Computed values

cubic Y₂O₃, Va_O–Va_Y, charge -2, spin 1/2, on the Y site with 6 O at a mean 2.28 Å, about C1 symmetry, nucleus: Y with 5 O at 2.11 to 2.34 Å, 3.7 Å from the atom with the most spin by r2SCAN on HSE06 geometries (remark: hardly checked against measurements for such a metal; the orbital term is left out, and may be large; the isotropic part lacks core polarization) → isotropic ⁸⁹Y hyperfine coupling a -32.4 MHz, axial ⁸⁹Y hyperfine coupling b (A∥ = a + 2b) -4.27 MHz